Calculated properties

- Cu₃GeCl₂F₆ [C2/m]: r2SCAN meta-GGA computed whole band gap of the insulating spin 2.56 eV
- Ba₃U₂O₇ [C2]: HSE06 hybrid DFT computed least direct gap 1.65 eV
- Cs₃Pb₄Cl₁₂ [Im3̄]: r²SCAN+rVV10 band centre from the Fermi level (filled shells, Cl 3p) -2.12 eV
- Sr3Ga8Al3 [Immm]: r2SCAN meta-GGA states at the Fermi level per eV per atom of its element (Sr 4d) 0.35, states at the Fermi level per eV per atom of its element (Ga 4s) 0.060, states at the Fermi level per eV per atom of its element (Ga 4p) 0.25, states at the Fermi level per eV per atom of its element (Al 3p) 0.25
- C₃₂H₂₄Cl₂Cu₂N₄O₆ [P1̄]: r²SCAN+rVV10 nearest neighbours (H–Cl) 2.05 Å
- CoIr2 [Cmcm]: r2SCAN meta-GGA elastic constant (C11) 447 GPa, elastic constant (C12) 210 GPa, elastic constant (C13) 212 GPa, elastic constant (C22) 495 GPa, elastic constant (C23) 225 GPa, elastic constant (C33) 456 GPa
- BaLaAgTe₂S [Cmcm]: r²SCAN+rVV10 band centre from the valence band top (filled shells, S 3p) -2.64 eV
- Rb2LaNpS4 [P2/m]: r²SCAN+rVV10 mean Bader basin volume (Rb) 28.2 Å³, mean Bader basin volume (La) 21.4 Å³, mean Bader basin volume (Np) 21.7 Å³, mean Bader basin volume (S) 34.2 Å³
- AgNbBr6 [R-3]: r²SCAN+rVV10 shifted to the HSE06 gap computed onset above band gap 0.06 eV, onset of direct absorption at 10 per μm 1.97 eV, direct absorption at 589 nm 18 per μm, efficiency of an ideal solar cell 0.5 μm thick by direct absorption 24.2 %
- Ti₆CoAs₂ [P6̄2m]: r2SCAN meta-GGA (remark: metallic, and in good metals electrons carry most of the heat) bulk over shear modulus 1.70, longitudinal sound speed 6.64 km/s, transverse sound speed 3.82 km/s, mean sound speed 4.24 km/s, Debye temperature 506 K, minimum lattice thermal conductivity 1.3 W/(m K)
- Tl₅Sn₃Br₁₂ [P6̄2m]: r²SCAN+rVV10 elastic constant (C11) 27.1 GPa, elastic constant (C12) 15.3 GPa, elastic constant (C13) 15.9 GPa, elastic constant (C33) 30.2 GPa, elastic constant (C44) 5.6 GPa
- Bi₂ScInO₆ [R3]: r2SCAN meta-GGA elastic constant (C15) 3.3 GPa
- Mg₂In₂Bi₃ [P1̄]: r²SCAN+rVV10 volume 29.1 Å³ per atom
- Rh₅Ir₂Pt₅ [C2/m]: r2SCAN meta-GGA interband ε2 (3 eV) 14, interband ε2 (5 eV) 4.0
- Sc₂Co₁₂As₇ [P6̄]: r2SCAN meta-GGA nearest neighbours (Co–As) 2.23 Å, nearest neighbours (Sc–As) 2.84 Å
- ScRu₃Ga₂ [Cmmm]: r2SCAN meta-GGA bulk modulus 188 GPa
- K₂TaNbO₆ [P4mm]: r2SCAN meta-GGA formation energy -2.85 eV per atom
- Ni₈Ir₂Ge [C2/m]: r2SCAN meta-GGA resistivity times mean free path along worst axis 16.2 ×10⁻¹⁶ Ω m², spin polarisation of current 33 %
- K₃TlS₃ [C2/m]: r²SCAN+rVV10 electrons per atom (filled shells, K 3p) 6.0, band centre from the valence band top (filled shells, K 3p) -12.88 eV, electrons per atom (filled shells, Tl 6s) 1.2, band centre from the valence band top (filled shells, Tl 6s) -6.00 eV, electrons per atom (filled shells, Tl 6p) 1.6, electrons per atom (filled shells, S 3p) 5.0
- NbVNi₃ [Cmcm]: r2SCAN meta-GGA formation energy -0.16 eV per atom
- KPu₄Cl₁₂ [Im3̄]: r²SCAN+U states at the Fermi level 0.59 per eV per atom
- Mn₃Fe [Immm]: r2SCAN meta-GGA width of hyperbolic range 0.00 eV, mean interband ε2 from 800 to 2500 nm 43
- Sc₃FeGe₃ [C2/m]: r2SCAN meta-GGA elastic constant (C46) 3.0 GPa
- K₂SnS₆O₂₁ [P3̄]: r2SCAN meta-GGA electron effective mass 3.60 electron masses